Computed values

formula & space group & functional & result \\
\hline
AgSrTeBr & R-3m & r²SCAN+rVV10 & electron density-of-states effective mass 0.25 m_0; effective density of states at the conduction band edge at room temperature 3.2e+18 cm^-3; gap to the next-higher conduction band 0.22 eV; mh* 1.2 m_0; effective hole mass for density of states calculations 2.4 m_0; valence-band effective DOS at room temperature 9.5e+19 cm^-3 \\
Fr2CuAsBr6 & Fm-3m & r²SCAN+rVV10 & electron density-of-states effective mass 0.66 m_0; effective density of states at the conduction band edge at room temperature 1.3e+19 cm^-3; gap to the next-higher conduction band 2.33 eV; mh* 0.41 m_0; effective hole mass for density of states calculations 1.2 m_0; valence-band effective DOS at room temperature 3.2e+19 cm^-3 \\
PmTbS3 & Pnma & r2SCAN & electron density-of-states effective mass 0.39 m_0; effective density of states at the conduction band edge at room temperature 6.1e+18 cm^-3; gap to the next-higher conduction band 0.62 eV; mh* 0.92 m_0; effective hole mass for density of states calculations 2.1 m_0; valence-band effective DOS at room temperature 7.9e+19 cm^-3 \\
Na2CrF4 & P21/c & r²SCAN+U & electron density-of-states effective mass 0.65 m_0; effective density of states at the conduction band edge at room temperature 1.3e+19 cm^-3; spacing of the two lowest conduction bands in the spin channel of the CBM 0.03 eV; separation between the spin-up and spin-down conduction band minima 0.02 eV; mh* 14 m_0; effective hole mass for density of states calculations 9.1 m_0 \\
NaTl2InI4 & P2/m & r²SCAN+rVV10 & electron density-of-states effective mass 0.34 m_0; effective density of states at the conduction band edge at room temperature 5e+18 cm^-3; gap to the next-higher conduction band 0.06 eV; mh* 0.30 m_0; effective hole mass for density of states calculations 0.30 m_0; valence-band effective DOS at room temperature 4.1e+18 cm^-3 \\
Mg3Na2H8 & C2/m & r2SCAN & electron density-of-states effective mass 0.82 m_0; effective density of states at the conduction band edge at room temperature 1.9e+19 cm^-3; gap to the next-higher conduction band 0.28 eV; mh* 1.7 m_0; effective hole mass for density of states calculations 2.4 m_0; valence-band effective DOS at room temperature 9.1e+19 cm^-3 \\
ErCo(CN)6·4H2O & Cmcm & r²SCAN+rVV10 & electron density-of-states effective mass 11 m_0; effective density of states at the conduction band edge at room temperature 8.8e+20 cm^-3; gap to the next-higher conduction band 0.00 eV; mh* 4.2 m_0; effective hole mass for density of states calculations 6.7 m_0; valence-band effective DOS at room temperature 4.3e+20 cm^-3 \\
Sc2CaTe4 & Cmcm & r²SCAN+rVV10 & electron density-of-states effective mass 0.69 m_0; effective density of states at the conduction band edge at room temperature 1.4e+19 cm^-3; gap to the next-higher conduction band 0.06 eV; mh* 0.44 m_0; effective hole mass for density of states calculations 0.46 m_0; valence-band effective DOS at room temperature 7.9e+18 cm^-3 \\
Ca2NI & P63/mmc & r2SCAN & electron density-of-states effective mass 1.7 m_0; effective density of states at the conduction band edge at room temperature 5.5e+19 cm^-3; gap to the next-higher conduction band 0.16 eV; mh* 3.6 m_0; effective hole mass for density of states calculations 6.9 m_0; valence-band effective DOS at room temperature 4.5e+20 cm^-3 \\
Ba2AlAsSe5 & Pnma & r²SCAN+rVV10 & electron density-of-states effective mass 1.6 m_0; effective density of states at the conduction band edge at room temperature 4.9e+19 cm^-3; gap to the next-higher conduction band 0.01 eV; mh* 7.1 m_0; effective hole mass for density of states calculations 9.0 m_0; valence-band effective DOS at room temperature 6.8e+20 cm^-3 \\
Cs3At2Br & P-3m1 & r²SCAN+rVV10 & electron density-of-states effective mass 0.32 m_0; effective density of states at the conduction band edge at room temperature 4.6e+18 cm^-3; gap to the next-higher conduction band 1.22 eV; mh* 3.9 m_0; effective hole mass for density of states calculations 5.4 m_0; valence-band effective DOS at room temperature 3.1e+20 cm^-3 \\
V5NaS8 & Cm & r2SCAN & electron density-of-states effective mass 1.4 m_0; effective density of states at the conduction band edge at room temperature 4.1e+19 cm^-3; spacing of the two lowest conduction bands in the spin channel of the CBM 0.24 eV; separation between the spin-up and spin-down conduction band minima 0.26 eV; mh* 2.2 m_0; effective hole mass for density of states calculations 2.6 m_0 \\